DFT results

Compound  System  Theory  Remark  Result
amorphous SiO2 with 4.1 OH per nm²  band of the O-H stretch of hydrogen-bonded OH bonded to Hf and Si (one mode per cell) at the reacting site before the step O-H* + O-HfBr3* → (O)2HfBr2* + HBr (earlier: HfBr4 binds at O-H and loses Br as HBr), 1.5 nm² cell  rev-vdW-DF2  one small patch, and a learned potential made the glass  ⟨d⟩ of the stretching bonds 0.993 angstrom
hydroxyl-terminated monoclinic HfO₂(1̄11) with 2.3 terminal and 2.3 bridged OH per nm²  band of the antisymmetric Hf-O stretch of O bonded to three Hf and Ru (mixed with the Hf-O stretch of O bonded to two Hf and Ru; the lower in wavenumber of 2 such; 2 modes per cell) at the reacting site after the step O-H* + RuCp2 → O-Ru(C5H5)* + CpH, A_cell = 1.3 nm²  r²SCAN+rVV10  the product may have lower forms  ⟨d⟩ of the stretching bonds 2.197 angstrom; Cartesian interatomic force constant along the bond 2.3 eV/Å²; relative weight of the specified vibration in the band 30 %
β-Si₃N₄(0001) (NH₂: 6.0 nm⁻², NH: 6.0 nm⁻²)  band of the symmetric N-H stretch of weakly hydrogen-bonded NH2 bonded to Si (one mode per cell) at the reacting site after the step N-H* + N-Hf(NH2)3* → (N)2Hf(NH2)2* + NH3 (earlier: HfCl4 binds at N-H and loses Cl as HCl, then NH3 replaces the grafted group's Cl with NH2, releasing HCl (three times)), A_cell = 1.5 nm²  DFT-PBEsol  the product may have lower forms  ⟨d⟩ of the stretching bonds 1.021 angstrom
amorphous InGaZnO4 with 6.9 OH per nm²  band of the Ga-O stretch of OH bonded to Ga (mixed with the bend of OH bonded to two Zn; the lower in wavenumber of 2 such; 2 modes per cell) at the reacting site before the step O-H* + AlMe3 → O-AlMe2* + CH4, 1.2 nm² cell  r²SCAN+rVV10  one small patch, and a learned potential made the glass  ⟨d⟩ of the stretching bonds 1.824 angstrom; Cartesian interatomic force constant along the bond 16.5 eV/Å²; relative weight of the specified vibration in the band 49 %
otherwise clean Si(001)-2×1  band of the C-H stretch of CH bonded to three Si (one mode per cell) at the reacting site before the step Cl* + H* → HCl(g) (at neighbouring atoms of two dimers in one row (Si-Cl and C-H)), 2.4 nm² cell  rev-vdW-DF2  -  ⟨d⟩ of the stretching bonds 1.110 angstrom
pristine Ru(0001) slab  band of the C-C stretch of CH3 bonded to C (mixed with the rock of CH3 bonded to C; symmetric N-C stretch of CH bonded to two C and N; the 2nd highest in wavenumber of 4 such; one mode per cell) at the reacting site after the step SiH3(NiPr2) → SiH3* + NiPr2*, A_cell = 1.0 nm²  DFT-PBEsol  the product may have lower forms  ⟨d⟩ of the stretching bonds 1.522 angstrom